{"formula": "grossite CaAl4O7", "xc": "DD-RSH-CAM", "calculated E_g^dir − E_g (DD-RSH-CAM) [eV]": 0.00}
{"formula": "PbTi2O6", "sg": "C2/m", "xc": "DD-RSH-CAM with spin-orbit coupling", "calculated E_g^dir − E_g (DD-RSH-CAM) [eV]": 0.38}
{"formula": "ScRhTe", "sg": "F-43m", "xc": "DD-RSH-CAM with spin-orbit coupling", "calculated E_g^dir − E_g (DD-RSH-CAM) [eV]": 0.00}
{"formula": "La3InS6", "sg": "R-3", "xc": "DD-RSH-CAM with spin-orbit coupling", "calculated E_g^dir − E_g (DD-RSH-CAM) [eV]": 0.09}
{"formula": "LiAlSi", "sg": "F-43m", "xc": "DD-RSH-CAM", "calculated E_g^dir − E_g (DD-RSH-CAM) [eV]": 1.79}
{"formula": "Cd3BeS4", "sg": "I-42m", "xc": "DD-RSH-CAM with spin-orbit coupling", "calculated E_g^dir − E_g (DD-RSH-CAM) [eV]": 0.00}
{"formula": "calcio-olivine (Ca2SiO4)", "xc": "DD-RSH-CAM", "calculated E_g^dir − E_g (DD-RSH-CAM) [eV]": 0.13}
{"formula": "Cu2MgSiTe4", "sg": "I-42m", "xc": "DD-RSH-CAM with spin-orbit coupling", "calculated E_g^dir − E_g (DD-RSH-CAM) [eV]": 0.09}
{"formula": "Li2Ga7", "sg": "Cm", "xc": "DD-RSH-CAM with spin-orbit coupling", "calculated E_g^dir − E_g (DD-RSH-CAM) [eV]": 0.62}
{"formula": "Mg3ZnTe4", "sg": "I-42m", "xc": "DD-RSH-CAM with spin-orbit coupling", "calculated E_g^dir − E_g (DD-RSH-CAM) [eV]": 0.00}
{"formula": "CuAu-ordered Ga0.5Al0.5N", "xc": "DD-RSH-CAM with spin-orbit coupling", "calculated E_g^dir − E_g (DD-RSH-CAM) [eV]": 0.00}
{"formula": "MgZn2S3", "sg": "Cmc2_1", "xc": "DD-RSH-CAM with spin-orbit coupling", "calculated E_g^dir − E_g (DD-RSH-CAM) [eV]": 0.00}
{"formula": "forsterite (Mg2SiO4)", "xc": "DD-RSH-CAM", "calculated E_g^dir − E_g (DD-RSH-CAM) [eV]": 0.00}
{"formula": "SnW2O8", "sg": "P2/c", "xc": "DD-RSH-CAM with spin-orbit coupling", "calculated E_g^dir − E_g (DD-RSH-CAM) [eV]": 0.08}
{"formula": "antifluorite Mg2Ge", "sg": "Fm-3m", "xc": "DD-RSH-CAM with spin-orbit coupling", "calculated E_g^dir − E_g (DD-RSH-CAM) [eV]": 1.32}
{"formula": "cubic GaP", "xc": "DD-RSH-CAM with spin-orbit coupling", "calculated E_g^dir − E_g (DD-RSH-CAM) [eV]": 0.58}
{"formula": "SrCa2(PO4)2", "sg": "R-3m", "xc": "DD-RSH-CAM with spin-orbit coupling", "calculated E_g^dir − E_g (DD-RSH-CAM) [eV]": 0.00}
{"formula": "Al3BN4", "sg": "Cm", "xc": "DD-RSH-CAM", "calculated E_g^dir − E_g (DD-RSH-CAM) [eV]": 0.00}
{"formula": "CuAlTe2", "sg": "I-42d", "xc": "DD-RSH-CAM with spin-orbit coupling", "calculated E_g^dir − E_g (DD-RSH-CAM) [eV]": 0.04}
{"formula": "ordered Mg0.25Zn0.75S", "sg": "P-43m", "xc": "DD-RSH-CAM with spin-orbit coupling", "calculated E_g^dir − E_g (DD-RSH-CAM) [eV]": 0.00}
{"formula": "Ca3Ta6O11", "sg": "P-3m1", "xc": "DD-RSH-CAM with spin-orbit coupling", "calculated E_g^dir − E_g (DD-RSH-CAM) [eV]": 0.48}
{"formula": "Sr2SbCl", "sg": "I41/amd", "xc": "DD-RSH-CAM with spin-orbit coupling", "calculated E_g^dir − E_g (DD-RSH-CAM) [eV]": 0.00}
{"formula": "Mg(ClO4)2", "sg": "P2_1/c", "xc": "DD-RSH-CAM", "calculated E_g^dir − E_g (DD-RSH-CAM) [eV]": 0.04}
{"formula": "SrCa2O3", "sg": "P-3m1", "xc": "DD-RSH-CAM with spin-orbit coupling", "calculated E_g^dir − E_g (DD-RSH-CAM) [eV]": 0.31}
{"formula": "Li4Ge3SiO10", "sg": "P1", "xc": "DD-RSH-CAM with spin-orbit coupling", "calculated E_g^dir − E_g (DD-RSH-CAM) [eV]": 0.00}
{"formula": "Zn3Al2SeS5", "sg": "Cm", "xc": "DD-RSH-CAM with spin-orbit coupling", "calculated E_g^dir − E_g (DD-RSH-CAM) [eV]": 0.12}
{"formula": "HgCd3Te4", "sg": "I-42m", "xc": "DD-RSH-CAM with spin-orbit coupling", "calculated E_g^dir − E_g (DD-RSH-CAM) [eV]": 0.00}
{"formula": "BiGa2Al(BO3)4", "sg": "C2", "xc": "DD-RSH-CAM with spin-orbit coupling", "calculated E_g^dir − E_g (DD-RSH-CAM) [eV]": 0.06}
{"formula": "YGaTe2", "sg": "P2_1/m", "xc": "DD-RSH-CAM with spin-orbit coupling", "calculated E_g^dir − E_g (DD-RSH-CAM) [eV]": 0.08}
{"formula": "3R-YCuO2", "xc": "DD-RSH-CAM with spin-orbit coupling", "calculated E_g^dir − E_g (DD-RSH-CAM) [eV]": 0.13}
{"formula": "AgCdAlTe3", "sg": "I-42d", "xc": "DD-RSH-CAM with spin-orbit coupling", "calculated E_g^dir − E_g (DD-RSH-CAM) [eV]": 0.00}
{"formula": "BaBS3", "sg": "P2_1/c", "xc": "DD-RSH-CAM with spin-orbit coupling", "calculated E_g^dir − E_g (DD-RSH-CAM) [eV]": 0.11}